Within PBE+U, rhombohedral Mn₅LiO₇F (space group R3m) is found to have a lattice parameter a of 6.164 Å and a cell length c of 14.72 Å.
Within PBEsol, orthorhombic Sn₄AuPdSb₄ (space group C222) (+2.4% [010] uniaxial strain) is found to have a lattice parameter a of 6.388 Å, a lattice constant b of 12.07 Å, a cell length c of 6.475 Å, a calculated density of 8.416 g/cc, a ⟨dNN⟩ of 2.820 Å and a shortest Au–X distance (X in the first shell) of 2.891 Å.
orthorhombic TiMoHfN₃ (space group Imm2) (biaxially strained by +3% in the (001) plane) was studied in PBE, where its lattice parameter a equals 3.174 Å, its lattice constant b equals 4.501 Å, its cell length c equals 9.156 Å, its calculated density equals 9.251 g/cc, its ⟨dNN⟩ equals 2.172 Å and its shortest Mo–X distance (X in the first shell) equals 2.186 Å.
orthorhombic ordered Zr₀.₂₅Ti₀.₇₅Si₀.₅Ge₀.₅ (space group Pmmm) (under an applied pressure of 12 GPa) was studied in PBE, where its lattice parameter a equals 3.678 Å, its lattice constant b equals 4.292 Å, its cell length c equals 7.556 Å, its calculated density equals 6.074 g/cc and its ⟨dNN⟩ equals 2.614 Å.